InGaZnO4 quenched into the amorphous state at 270 K ps⁻¹, Ga atom (with a share of the trapped electrons; neighbours O at 1.86, 1.87 and 1.88 Å; nearest metal Zn at 2.54 Å; 1.76 Å from the defect) at an O vacancy (charge 0; the missing O was bonded to 2 Ga and 1 Zn; nearest metals Zn at 1.6 Å, Ga at 1.8 Å, Ga at 1.8 Å, Zn at 3.2 Å and In at 3.4 Å)
functional: HSE06 on r2SCAN geometries
remark: such values missed their lab check; a learned potential made the glass
quadrupole coupling C_Q of ⁷¹Ga: -15.8 MHz
field-gradient asymmetry η: 0.66